Q: What does rVV10 give for Pd5SnTe2 (space group I4/mmm)?
A: The compression modulus is 55 GPa.

Task: estimate the DFT-r2SCAN result for Y2Cu3Al2 (space group C2/m).
Answer: compression modulus 87 GPa